Q: What does MS1 give for SrCu2O3 in Pmmn, no. 59 (under uniaxial strain of -3% in the [001] direction, other dimensions fixed)?
A: The computed bandgap energy is 0.00 eV.

Task: estimate the r2SCAN result for Ir3NiCu2 in P4mm, no. 99 (with the lattice vectors of Co3NiCu2).
Answer: computed bandgap energy 0.00 eV